DFT results

| formula | space group | case | functional | remark | result |
|---|---|---|---|---|---|
| In2Ga5As6Sb | R3m | - | r2SCANh | - | cell volume per atom 25 Å³/atom |
| TiSi2C3 | P3m1 | at a pressure of 15 GPa | TASK | - | theoretical bandgap energy 1.5 eV |
| BaScAu2 | P4/mmm | - | PBEsol | without LO-TO splitting | maximum zone-center phonon frequency (no LO-TO splitting) 188 cm^-1 |
| La4C4SO3 | Cm | - | r²SCAN | - | highest phonon frequency at q = 0 for the cell used in the calculation 1914 cm^-1 |
| VCrPt4 | Pmmm | +3% [010] uniaxial strain, lateral dimensions fixed | SevenNet-l3i5 (machine-learned potential) | - | strain energy Es 8.967 meV atom⁻¹; axial stress under uniaxial loading (tensile positive) 6.268 GPa |
| MgTiPt6 | P4/mmm | - | r2SCAN+SOC | - | enthalpy of formation -0.8 eV per atom |
| BaSnSb2O8 | P-3m1 | - | r²SCAN | doubtful | mh* (harmonic average over directions) 2.123 m0 |
| CaScSe2 | R-3m | on the lattice of CaYSe2 | HSE06 | - | electronic DOS in a window of about ±0.2 eV centered on the Fermi energy 0.444 states/eV per atom; avg. Fermi velocity vF 5.045 10⁵ m/s |
| Cs2NaGaF6 | Fm-3m | - | r²SCAN | - | cell volume per atom 16 Å³/atom |
| Ti3RuAg4 | P4/mmm | - | MACE-MPA-0 (machine-learned potential) | - | wavenumber of the lowest-lying optical phonon at the Brillouin zone centre (negative if imaginary) 56.78 cm^-1 |
| ordered LiMg0.5Zn0.5As | P-4m2 | - | HSE06 | - | theoretical bandgap energy 1.6 eV |
| Ti3Mo2Rh | P4/mmm | - | PET-OMAD-S (machine-learned potential) | - | wavenumber of the lowest-lying optical phonon at the Brillouin zone centre (negative if imaginary) 79.38 cm^-1 |